F/wurtzite ZnO(10-10) (single adatom, bare surface) / r2SCAN+rVV10 (remark: may depend on the cell and k-mesh) / shortest distance to an Zn atom at the transition state of the lowest-barrier hop: 1.80 Å / zTS − z_top(clean) for the lowest-barrier hop: 1.58 Å / Bader charge at the transition state for the most favourable hop: -0.75 e / magnitude of the adatom's Hirshfeld spin moment at the transition state of the lowest-barrier hop: 0.02 μ_B